First-principles data

Task: estimate the r²SCAN+U result for the (110) surface of ZnAlCrO4 (space group Imma).
Answer: γ_surf 1.7 J/m2

Task: estimate the r2SCAN result for NiPd₄Au₆ (space group No. 12).
Answer: mass density 15.72 g cm⁻³, cohesive energy Ec 3.84 eV per atom and N(EF) 0.437 per eV per atom

Task: estimate the derived from the RPA on the volume (on r²SCAN's orbitals) result for HfOS (space group P213).
Answer: RPA mass density 8.33 g cm⁻³

Task: estimate the HSEsol result for K3SmSb2 (space group Ibam).
Answer: mass density 3.38 g cm⁻³ and energy relative to the most stable decomposition products 54 meV atom⁻¹

Task: estimate the r²SCAN+rVV10 result for Tl₉BiTe₆ (space group No. 87).
Answer: modulus of rigidity (G) 16 GPa and E 41 GPa

Q: What does r2SCAN give for Fe₄Be₂₃B₄ (space group No. 166)?
A: The modulus of rigidity (G) is 164 GPa and the E is 369 GPa.

Task: estimate the r2SCAN result for MgSc₂NbO₅N (space group No. 1).
Answer: ΔEf -3.0 eV per atom

Q: What does r2SCAN give for AuAlWO6 (space group P21/m)?
A: The mean atomic volume is 13 Å³ per atom.